First-principles data

LiMgPdSn [F-43m] | PBEsol + Boltzmann transport with electron-phonon scattering (remark: the same calculation in r2SCAN missed its lab check on Hall coefficients for a constant mean free path) | ordinary weak-field Hall coefficient at 295 K (negative if electron-like): 2.03 ×10⁻¹⁰ m³/C | phonon-limited Hall mobility at 295 K: 26 cm²/(V s)